Calculated properties

r2SCAN run on AuSnSb (gold tin antimonide) in P2₁3 finished: DOS near E_F (about ±0.4 eV) = 0.378 states/eV per atom
PET-OMAD-S (machine-learned potential) run on MgYGe (magnesium yttrium germanide) in I4/mmm finished: Hill shear modulus = 47.18 GPa, modulus of elasticity (Hill average) = 114.2 GPa, C11 = 116.1 GPa, C12 = 60.24 GPa, C13 = 23.13 GPa, C33 = 146.3 GPa
r2SCAN run on Ta₃NbW₂Ru₂ intermetallic in Pmm2, neutral tantalum vacancy defect (site 2 of 3), 32-atom cell finished: DOS near E_F (about ±0.4 eV) = 0.546 states/eV per atom
rVV10 run on Ti₂NbMoSe₈ (titanium niobium molybdenum selenide) in P1, sulfur replacing selenium (site 1 of 4), 1 in 32 finished: DOS near E_F (about ±0.4 eV) = 0.574 states/eV per atom